First-principles data

AlB2N2P in I-4m2 / MACE-MPA-0 (machine-learned potential) / minimum optical phonon frequency ω_min at the Γ point (imaginary modes negative) 221.8 cm⁻¹
MoW2TaC4 in Pmm2 / r2SCAN / B_0 365 GPa